Computed values

At the r²SCAN level, Na6Al2AsP3 (Cm) shows a volumetric mass density of 2.189 g/cm³, a ⟨dNN⟩ of 2.647 Å, an a of 14.92 Å, a cell length b of 6.043 Å, a lattice parameter c of 6.791 Å and a β angle of the conventional unit cell of 116.9 degrees.
According to r²SCAN, A15 V3Au (Pm-3n, No. 223) has a volumetric mass density of 10.25 g/cm³, a ⟨dNN⟩ of 2.491 Å, an a of 4.840 Å and an average distance from the Au site to its 12 nearest neighbors of 2.706 Å. In experiments on it, a = 4.876 Å (A15).
At the r²SCAN level, cubic B4AsP3 (P-43m, No. 215) shows a volumetric mass density of 3.614 g/cm³, a ⟨dNN⟩ of 1.982 Å, an a of 4.595 Å, a P–neighbour distance averaged over the 4 closest atoms of 1.973 Å and an As–neighbour distance averaged over the 4 closest atoms of 2.040 Å.
At the r²SCAN level, cubic HfNb3CN3 (Pm-3m, No. 221) shows a volumetric mass density of 9.609 g/cm³, a ⟨dNN⟩ of 2.227 Å, an a of 4.454 Å and an average distance from the Nb site to its 6 nearest neighbors of 2.227 Å.